Simulation summary

Within PBE+rVV10L, cubic Ta in Im$\bar{3}$m is found to have an electronic density of states near the Fermi level (within about 0.2 eV) of 1.338 states/eV per atom, a ⟨v$_{F}$⟩ of 5.943 10⁵ m/s, a G$_{VRH}$ of 67.93 GPa, a Hill-averaged Young's modulus of 183.1 GPa, a second-order elastic constant C$_{11}$ of 272.4 GPa and a second-order elastic constant C$_{12}$ of 164.7 GPa. In the lab, it shows a shear modulus of 69 GPa (annealed), a Young's modulus of 186 GPa (body-centered cubic, 298 K), a C11 of 267 GPa (single crystal, 300 K) and a C12 of 161 GPa (single crystal, 300 K). Within DFT-PBEsol, orthorhombic NbIrCoNi in Pmmm is found to have an electronic density of states near the Fermi level (within about 0.2 eV) of 0.667 states/eV per atom, a ⟨v$_{F}$⟩ of 2.849 10⁵ m/s, a spin polarization P close to the Fermi level of -40.69 % and a maximum atom-resolved spin moment of 0.502 μ_B. hexagonal ThRu$_{3}$Si$_{2}$ in P6/mmm (+3% biaxial strain parallel to (11$\bar{2}$0)) was studied in LAK, where its electronic density of states near the Fermi level (within about 0.2 eV) equals 0.683 states/eV per atom. Within DFT-PBEsol, hexagonal Pd$_{6}$InBBi in P$\bar{6}$ is found to have an electronic density of states near the Fermi level (within about 0.2 eV) of 0.334 states/eV per atom. orthorhombic HfTiSi$_{2}$ in Pmc2$_{1}$ (uniaxial strain ∥ [010]: -2%) was studied in DFT-PBEsol, where its electronic density of states near the Fermi level (within about 0.2 eV) equals 0.259 states/eV per atom, its elastic strain energy equals 5.901 meV/atom and its uniaxial normal stress (compression negative) equals -5.861 GPa. Cu2GeSnO4 in P4mm was studied in LDA+U, where its electronic density of states near the Fermi level (within about 0.2 eV) equals 0.313 states/eV per atom. rhombohedral AgSbSe$_{2}$ in R$\bar{3}$m was studied in DFT (r2SCAN) (remark: doubtful), where its electronic density of states near the Fermi level (within about 0.2 eV) equals 0.058 states/eV per atom. SrPd2As2 in I4/mmm (at 4 GPa) was studied in WC, where its electronic density of states near the Fermi level (within about 0.2 eV) equals 0.353 states/eV per atom.